crystal & theory & remark & thermochemical threshold at 0 K [eV] \\
\hline
reaction GaH(NH$_{3}$)(g) + e⁻ → Ga(NH$_{3}$)⁻(g, weakly bound fragment complex) + H(g) & B2GP-PLYP-D3(BJ)//ωB97X-D3(BJ) & not checked against measurements & 2.74 \\
gas-phase dissociative electron attachment e⁻ + TiCpH3 → TiH3⁻ + Cp & B2GP-PLYP-D3(BJ)//ωB97X-D3(BJ) & not checked against measurements & 3.07 \\